1. CuSbS₃ (R3̄): r2SCAN+rVV10 shifted to the HSE06 gap n⊥c (λ = 589 nm) 4.08, RI at 589 nm (along c) 3.47
2. iron dibromide (FeBr₂) (Ibam): r2SCAN+U+rVV10 shifted to the HSE06 gap na(589 nm) 1.89, refractive index along the b axis at 589 nm 1.93, RI at 589 nm (along c) 2.02